| compound | space group | theory | calculated band gap [eV] |
|---|---|---|---|
| triclinic Cd$_4$Zn$_2$Te$_5$S | P1 | HSE06@PBE | 1.5 |